DFT results

When wurtzite GaN co-doped with Li (2.08% of cation sites) and Hf (4.17% of cation sites) (stress-free, one quasi-random Ga45Hf2LiN48 cell, uniform polarization reversal through the layered hexagonal structure) is calculated with HSE06 on r²SCAN+rVV10 geometries, the computed band gap (at the transition state) is 2.6 eV.